Simulation summary

Compound & Functional & Result \\
\hline
2-micrometre layer of Ga2AsP containing 1 × 10¹⁵ dopant atoms per cubic centimetre & VASP (mBJ) & breakdown voltage (BV) 86.7 V; field giving 10⁴ impact ionizations per hole per centimeter 0.467 MV/cm \\
20 µm of 4H-BN, doped to 4e15 cm⁻³ & Quantum ESPRESSO (PBE) & breakdown voltage (BV) 8170 V; field at which the electron impact ionization coefficient reaches 10⁴ cm⁻¹ 8.97 MV/cm; minimum hole energy for impact ionisation 7.05 eV \\
20 um 2H-AlGaN2 with 3.7E15/cm3 doping & VASP (mBJ) & breakdown voltage (BV) 8040 V; maximum electric field at breakdown 4.78 MV/cm; log10 tunneling leakage at breakdown -9.09 A/cm²; minimum hole energy for impact ionisation 5.68 eV \\
1.38 µm of (GeSi)(Si), doped to 2e15 cm⁻³ & VASP (mBJ) & breakdown voltage (BV) 43.6 V; electron vd at breakdown 0.813 10⁷ cm/s; field giving 10⁴ impact ionizations per hole per centimeter 0.367 MV/cm \\
0.95-micrometre layer of GaAs containing 1 × 10¹⁵ dopant atoms per cubic centimetre & VASP (PBE) & breakdown voltage (BV) 23.0 V; log10 tunneling leakage at breakdown 2.79 A/cm²; electron vd at breakdown 0.551 10⁷ cm/s; field giving 10⁴ impact ionizations per hole per centimeter 0.215 MV/cm \\
1.7-micrometre layer of In4AsP3 containing 1 × 10¹⁵ dopant atoms per cubic centimetre & VASP (mBJ) & breakdown voltage (BV) 70.0 V; log10 tunneling leakage at breakdown -13.7 A/cm²; electron threshold energy for impact ionization 3.18 eV; electron vd at breakdown 0.521 10⁷ cm/s \\
1.15-micrometre layer of AlGaAsP containing 1 × 10¹⁵ dopant atoms per cubic centimetre & VASP (PBE) & breakdown voltage (BV) 49.4 V; electron threshold energy for impact ionization 2.73 eV; field giving 10⁴ impact ionizations per hole per centimeter 0.474 MV/cm \\
9-µm-thick 4H-Al3GaN4 layer with a doping concentration of 2 × 10¹⁵ cm⁻³ & Quantum ESPRESSO (PBE) & breakdown voltage (BV) 3200 V; maximum electric field at breakdown 3.75 MV/cm; log10 tunneling leakage at breakdown -5.58 A/cm²; field at which the electron impact ionization coefficient reaches 10⁴ cm⁻¹ 5.72 MV/cm; electron vd at breakdown 0.753 10⁷ cm/s \\
25 um 2H-GaN with 2E15/cm3 doping & PBE bands corrected to HSE06 with PBE electron-phonon scattering, in energy-diffusion and device equations & breakdown voltage (BV) 3190 V; maximum electric field at breakdown 1.76 MV/cm \\
0.5-micrometre layer of AlIn3As4 containing 1 × 10¹⁵ dopant atoms per cubic centimetre & VASP (PBE) & breakdown voltage (BV) 10.7 V; log10 tunneling leakage at breakdown 5.91 A/cm²; electron threshold energy for impact ionization 2.46 eV; electron vd at breakdown 0.563 10⁷ cm/s \\
8 um 2H-SiC with 2E15/cm3 doping & Quantum ESPRESSO (PBE) & breakdown voltage (BV) 1050 V; electron vd at breakdown 1.26 10⁷ cm/s; minimum hole energy for impact ionisation 3.59 eV \\
1-micrometre layer of Ga4AsP3 containing 1 × 10¹⁵ dopant atoms per cubic centimetre & VASP (mBJ) & breakdown voltage (BV) 51.6 V; electron threshold energy for impact ionization 3.42 eV; electron vd at breakdown 0.615 10⁷ cm/s; field giving 10⁴ impact ionizations per hole per centimeter 0.495 MV/cm \\
0.5-micrometre layer of InP containing 1 × 10¹⁵ dopant atoms per cubic centimetre & VASP (PBE) & breakdown voltage (BV) 20.6 V; log10 tunneling leakage at breakdown 2.29 A/cm²; electron vd at breakdown 0.615 10⁷ cm/s \\
2H-AlN voltage-blocking layer 10 µm thick with 1e16 cm-3 doping & VASP (PBE) & breakdown voltage (BV) 4500 V; maximum electric field at breakdown 5.59 MV/cm; log10 tunneling leakage at breakdown -5.46 A/cm²; field at which the electron impact ionization coefficient reaches 10⁴ cm⁻¹ 5.63 MV/cm \\
0.5-micrometre layer of AlGaAs2 containing 1 × 10¹⁵ dopant atoms per cubic centimetre & diode avalanche simulation with ionisation coefficients from HSE06-matched PBE bands and PBE phonons & breakdown voltage (BV) 21.3 V \\
0.65-micrometre layer of Ga4As3P containing 1 × 10¹⁵ dopant atoms per cubic centimetre & VASP (mBJ) & breakdown voltage (BV) 27.8 V; electron vd at breakdown 0.531 10⁷ cm/s; field giving 10⁴ impact ionizations per hole per centimeter 0.407 MV/cm \\
1.15-micrometre layer of AlGaP2 containing 1 × 10¹⁵ dopant atoms per cubic centimetre & VASP (mBJ) & breakdown voltage (BV) 71.2 V; electron threshold energy for impact ionization 3.52 eV; electron vd at breakdown 0.647 10⁷ cm/s \\
9 µm thick 2H-C with a doping concentration of 2×10¹⁵ cm⁻³ & Quantum ESPRESSO (PBE) & breakdown voltage (BV) 2490 V; maximum electric field at breakdown 3.05 MV/cm; field at which the electron impact ionization coefficient reaches 10⁴ cm⁻¹ 7.32 MV/cm; electron vd at breakdown 1.52 10⁷ cm/s \\
1.5 µm of Ga3InP4, doped to 1e15 cm⁻³ & VASP (PBE) & breakdown voltage (BV) 64.1 V; log10 tunneling leakage at breakdown -14.4 A/cm²; electron threshold energy for impact ionization 2.64 eV \\
0.6-micrometre layer of AlAs containing 2 × 10¹⁵ dopant atoms per cubic centimetre & VASP (mBJ) & breakdown voltage (BV) 32.5 V; electron vd at breakdown 0.637 10⁷ cm/s; field giving 10⁴ impact ionizations per hole per centimeter 0.589 MV/cm \\
1.5-micrometre layer of Al3InP4 containing 2 × 10¹⁵ dopant atoms per cubic centimetre & diode avalanche simulation with ionisation coefficients from HSE06-matched PBE bands and PBE phonons & breakdown voltage (BV) 96.6 V \\
1.5 µm of GaP, doped to 5e15 cm⁻³ & VASP (PBE) & breakdown voltage (BV) 58.2 V; electron threshold energy for impact ionization 2.74 eV; electron vd at breakdown 0.729 10⁷ cm/s \\
1.6-micrometre layer of Al2Ga2As3P containing 1 × 10¹⁵ dopant atoms per cubic centimetre & VASP (PBE) & breakdown voltage (BV) 58.8 V; log10 tunneling leakage at breakdown -16.3 A/cm²; electron threshold energy for impact ionization 2.55 eV \\
1.5-micrometre layer of AlSb containing 1 × 10¹⁵ dopant atoms per cubic centimetre & diode avalanche simulation with ionisation coefficients from HSE06-matched PBE bands and PBE phonons & breakdown voltage (BV) 45.3 V \\
0.7-micrometre layer of AlInP2 containing 1 × 10¹⁵ dopant atoms per cubic centimetre & VASP (PBE) & breakdown voltage (BV) 43.1 V; log10 tunneling leakage at breakdown -14.7 A/cm²; electron threshold energy for impact ionization 2.82 eV; field giving 10⁴ impact ionizations per hole per centimeter 0.617 MV/cm \\
10 µm of 4H-BP, doped to 3.5e15 cm⁻³ & VASP (mBJ) & breakdown voltage (BV) 862 V; field at which the electron impact ionization coefficient reaches 10⁴ cm⁻¹ 1.34 MV/cm; electron vd at breakdown 0.863 10⁷ cm/s \\
0.5-micrometre layer of AlIn3As3P containing 1 × 10¹⁵ dopant atoms per cubic centimetre & VASP (PBE) & breakdown voltage (BV) 16.6 V; log10 tunneling leakage at breakdown 4.65 A/cm²; electron threshold energy for impact ionization 2.62 eV; electron vd at breakdown 0.523 10⁷ cm/s \\